## a free-standing (100) film of 6 cation layers cut from polar orthorhombic (Pca21) HfO2, polar axis c, 1×2 cell, bare, doped with 1 Nb for Hf and 1 N for O per 51 Å² cell, dopants in the outermost cation layer
r2SCAN on r2SCAN+rVV10 geometries results
remark: the same calculation in r2SCAN+rVV10 missed its lab check; the doped film is only metastable; the doped film is only metastable with the dopants in the middle
E_seg, energy with the dopant at the segregated site minus that with it at the film center: -0.870 eV per Nb